When the band of the umbrella of CH3 bonded to In (2 modes per cell) at the reacting site after the step O-H* + InMe3 → O-InMe2* + CH4 on alpha-cristobalite SiO<sub>2</sub> (101) surface carrying 4.9 × 10¹⁴ single silanols/cm² (supercell cross-section 1.6 nm²) is calculated with DFT-PBEsol (remark: not checked against measurements; the product may have lower forms; rough, from few k-points), the infrared intensity per cell, sum of the two in-plane polarizations is 0.8 km/mol.